According to DFT (r2SCAN), Al2 Au2 Sm1 [P4/nmm] has a hyperbolic bandwidth of 0.00 eV and a mean imaginary dielectric constant ε₂ due to interband transitions at wavelengths of 800 to 2500 nm of 29.
According to DFT (r2SCAN), In1 La2 Y1 [P4/mmm] has a hyperbolic bandwidth of 0.00 eV and a mean imaginary dielectric constant ε₂ due to interband transitions at wavelengths of 800 to 2500 nm of 44.
According to DFT (r2SCAN), Pd5 Sb2 Sr1 [Immm] has a hyperbolic bandwidth of 0.00 eV and a mean imaginary dielectric constant ε₂ due to interband transitions at wavelengths of 800 to 2500 nm of 30.
According to r2SCAN+rVV10, La6As2SeS3 [C2/m] has a hyperbolic bandwidth of 0.00 eV and a mean imaginary dielectric constant ε₂ due to interband transitions at wavelengths of 800 to 2500 nm of 3.7.
According to DFT (r2SCAN), Cu5 In1 Si1 [P4/mmm] has a hyperbolic bandwidth of 0.00 eV and a mean imaginary dielectric constant ε₂ due to interband transitions at wavelengths of 800 to 2500 nm of 18.
According to DFT (r2SCAN), Ag2 Au1 Sb1 [I4/mmm] has a hyperbolic bandwidth of 0.00 eV and a mean imaginary dielectric constant ε₂ due to interband transitions at wavelengths of 800 to 2500 nm of 40.
At the r2SCAN+rVV10 level, Bi1 In2 Mg2 [P-1] shows a hyperbolic bandwidth of 0.00 eV and a mean imaginary dielectric constant ε₂ due to interband transitions at wavelengths of 800 to 2500 nm of 58.
At the DFT (r2SCAN) level, Ba2 Ga1 Zn7 [P-4m2] shows a hyperbolic bandwidth of 0.00 eV and a mean imaginary dielectric constant ε₂ due to interband transitions at wavelengths of 800 to 2500 nm of 34.
At the DFT (r2SCAN) level, Rh1 Sc4 Zn3 [Pmmm] shows a hyperbolic bandwidth of 0.00 eV and a mean imaginary dielectric constant ε₂ due to interband transitions at wavelengths of 800 to 2500 nm of 19.
According to DFT (r2SCAN), Hf2CuSi [P21/m] has a hyperbolic bandwidth of 0.00 eV and a mean imaginary dielectric constant ε₂ due to interband transitions at wavelengths of 800 to 2500 nm of 31.
According to DFT (r2SCAN), Ca2 Rh2 Sr3 [C2/m] has a hyperbolic bandwidth of 0.00 eV and a mean imaginary dielectric constant ε₂ due to interband transitions at wavelengths of 800 to 2500 nm of 24.
According to DFT (r2SCAN), Ba1 In4 Pt3 [R-3m] has a hyperbolic bandwidth of 0.00 eV and a mean imaginary dielectric constant ε₂ due to interband transitions at wavelengths of 800 to 2500 nm of 36.
According to DFT (r2SCAN), Ag5 Sc6 Sn1 [Immm] has a hyperbolic bandwidth of 0.00 eV and a mean imaginary dielectric constant ε₂ due to interband transitions at wavelengths of 800 to 2500 nm of 19.
At the DFT (r2SCAN) level, Sc2AgAu [P4/mmm] shows a hyperbolic bandwidth of 0.00 eV and a mean imaginary dielectric constant ε₂ due to interband transitions at wavelengths of 800 to 2500 nm of 17.
According to DFT (r2SCAN), Mg3Zr2 [R-3m] has a hyperbolic bandwidth of 0.00 eV and a mean imaginary dielectric constant ε₂ due to interband transitions at wavelengths of 800 to 2500 nm of 71.
According to DFT (r2SCAN), Au1 Mg1 Zn3 [P2_1/m] has a hyperbolic bandwidth of 0.00 eV and a mean imaginary dielectric constant ε₂ due to interband transitions at wavelengths of 800 to 2500 nm of 65.
According to DFT (r2SCAN), Y6C3Cl5 [C2/m] has a hyperbolic bandwidth of 0.79 eV and a mean imaginary dielectric constant ε₂ due to interband transitions at wavelengths of 800 to 2500 nm of 0.70.
At the DFT (r2SCAN) level, Ir4 Rh1 Sc5 [P4/mmm] shows a hyperbolic bandwidth of 0.00 eV and a mean imaginary dielectric constant ε₂ due to interband transitions at wavelengths of 800 to 2500 nm of 59.
According to r2SCAN+rVV10, S1 Te2 Y3 [C2/m] has a hyperbolic bandwidth of 0.19 eV and a mean imaginary dielectric constant ε₂ due to interband transitions at wavelengths of 800 to 2500 nm of 22.
At the DFT (r2SCAN) level, Ca1 S4 Zr2 [Cmcm] shows a hyperbolic bandwidth of 0.52 eV and a mean imaginary dielectric constant ε₂ due to interband transitions at wavelengths of 800 to 2500 nm of 9.6.
At the DFT (r2SCAN) level, TaNb3Mo [Cm] shows a hyperbolic bandwidth of 0.00 eV and a mean imaginary dielectric constant ε₂ due to interband transitions at wavelengths of 800 to 2500 nm of 38.
At the DFT (r2SCAN) level, Al4 Zn5 [I4/mmm] shows a hyperbolic bandwidth of 0.00 eV and a mean imaginary dielectric constant ε₂ due to interband transitions at wavelengths of 800 to 2500 nm of 23.
At the DFT (r2SCAN) level, Ge3 Ir4 Sb1 Sr2 [P-4m2] shows a hyperbolic bandwidth of 0.00 eV and a mean imaginary dielectric constant ε₂ due to interband transitions at wavelengths of 800 to 2500 nm of 34.
According to DFT (r2SCAN), Cu1 Ga2 Mg1 [R3m] has a hyperbolic bandwidth of 0.00 eV and a mean imaginary dielectric constant ε₂ due to interband transitions at wavelengths of 800 to 2500 nm of 28.